{"formula": "bare TiN(100) surface", "case": "reaction [C6H6N]* + Mo(CO)6 → [C6H6N]Mo(CO)5* + CO at a full inhibitor layer of aniline (bound by aniline → C6H6N* + ½ H2; 4.5 per nm²), less one molecule per cell,, cell footprint 1.78 nm²", "xc": "rev-vdW-DF2//r2SCAN+rVV10", "remark": "not checked against measurements", "transition-state energy referenced to the reactants at infinite separation [eV]": 1.16, "energy of the adsorbed products relative to the separated reactants [eV]": 0.73, "energy of the separated products relative to the separated reactants [eV]": 0.83}
{"formula": "amorphous HfO₂ with 6.7 OH/nm²", "case": "reaction O-H* + ZrCp(NMe2)3 → O-Zr(C5H5)(NMe2)2* + HNMe2 (ZrCp(NMe2)3 = (cyclopentadienyl)tris(dimethylamido)zirconium) at a full inhibitor layer of butanethiol (bound by BuSH + OH* → C4H9S* + H2O; 3.3 per nm²), less one molecule per cell,, cell footprint 1.19 nm²", "xc": "ωB97M-V//r2SCAN+rVV10", "remark": "not checked against measurements; one patch of a glass that a learned potential made", "energy of the adsorbed products relative to the separated reactants [eV]": -1.69}